Computed values

crystal & case & functional & remark & result \\
\hline
interstitial O near the interface of amorphous HfO2 on amorphous In3GaZn2O8 & 1.0 Å into the amorphous HfO2 from interface 1, bonded to 2 Hf + 1 O + 1 Zn at charge +2, bonded to 1 Hf + 1 In + 1 Zn at charge -2 & DFT (r2SCAN) & one site in one model; the glass itself may hold the carrier; the same calculation in HSE06 missed its lab check & thermodynamic charge-state transition energy (+1/0) measured from the valence band top of amorphous In$_{3}$GaZn$_{2}$O$_{8}$ 0.20 eV \\
N on O's site near the interface of amorphous Al2O3 on amorphous In3GaZn2O8 & 6.9 Å into the amorphous In3GaZn2O8 from interface 1 & TASK & one site in one model; a metastable level in HSE06; the glass itself may hold the carrier; includes a wider rearrangement of the stack; its depth differs with its charge; the same calculation in HSE06 missed its lab check & thermodynamic charge-state transition energy (+5/+4) measured from the valence band top of amorphous In$_{3}$GaZn$_{2}$O$_{8}$ 0.83 eV; thermodynamic charge-state transition energy (+4/+3) measured from the valence band top of amorphous In$_{3}$GaZn$_{2}$O$_{8}$ 0.12 eV \\